Computed values

Q: What does PBEsol give for orthorhombic Pb₈Sn₂SeS₅Te₄ (Amm2) (remark: doubtful: the cell and its end members may not have kept one structure)?
A: The Pb₄SnSe₃Te₂–Pb₄SnS₃Te₂ mixing energy (I4mm endmembers as reference) is 3.734 meV/atom.